Formula & Symmetry & Functional & Result \\
\hline
Ba3PBr3 & No. 10 & r2SCAN & total magnetic moment per atom 0.00 μB/atom \\
Cs2Cu3ZrF12 & No. 11 & r2SCAN & ΔEf -2.77 eV atom⁻¹ \\
ZnGaBS4 & No. 82 & HSEsol & calculated band-gap energy 3.79 eV \\
Co2CrAl & No. 225 & PBE & volume 11.6 Å^3/atom \\